DFT results

* ullmannite-type PdSbS (100) surface, sites: 1: RPA, on RPBE's structures adsorption energy of O in the RPA 1.63 eV, adsorption energy of CO in the RPA -0.13 eV, adsorption energy of O less that of CO in the RPA 1.76 eV
* SmNi2Sn2 (P4/nmm): r²SCAN formation energy -0.54 eV per atom
* monoclinic S1 Te2 Zn3 (Cc): r2SCAN+rVV10 bulk modulus 60 GPa
* tetragonal Hg1 Se4 Si1 Tl2 (I4̄2m): r²SCAN formation energy -0.48 eV per atom
* trigonal Ce2 O2 Se1 (P3̄m1): r²SCAN largest atomic moment 0.90 μB, magnetisation 0.00 T, lead of parallel spins over the best other order -4 meV per magnetic atom
* rhombohedral Co8 Mn1 Y3 (0001) surface (R3m): r²SCAN surface energy 1.42 J/m²
* TmRuP (Pnma): r²SCAN formation energy -1.19 eV per atom
* trigonal As2 Hg1 (P3̄m1): r2SCAN+D4 elongation of the equilibrium shape 1, flatness of the equilibrium shape 2.38, share of the equilibrium shape on its main form of face 48 %, mean surface energy of the equilibrium shape 0.28 J/m², formation energy of a 5 nm particle 0.094 eV per atom